Computed values

DD-RSH-CAM gives a gallium-on-calcium antisite defect in monoclinic calcium gallate (site 4e at 0.46 0.24 0.15) a (+/0) charge transition level above the VBM of 5.30 eV, a (+/0) charge transition level below the CBM of 1.50 eV, a (0/−) charge transition level above the VBM of 5.50 eV and a (0/−) charge transition level below the CBM of 1.31 eV.
r²SCAN+rVV10 with HSE06 band edges gives a copper-on-magnesium antisite defect in copper magnesium tin telluride (Cu2MgSnTe4) [I-42m, tetragonal] (in the growth that favours it most) a formation energy at the VBM for charge state 0 of 0.34 eV and a formation energy at the VBM for charge state -1 of 0.46 eV.
r²SCAN+rVV10 with HSE06 band edges predicts that interstitial tellurium in mercury cadmium telluride (HgCdTe2) [Pmn21, orthorhombic] (remark: further charges may be stable) has a (2+/0) charge transition level above the VBM of 0.19 eV and a (2+/0) charge transition level below the CBM of 0.53 eV.
DFT-r2SCAN gives a (331)-oriented surface of hafnium nitride (Hf5N2) [C2/c, monoclinic] (half a plane of Hf5N2 termination above Hf5N2) a perpendicular relaxation of the outermost nitrogen atoms away from the slab's central plane of -0.15 Å.